{"compound": "γ-copper(I) bromide", "method": "B3LYP", "calculated Eg^dir [eV]": 2.551, "expt.": "band gap = 2.94 eV (298 K)"}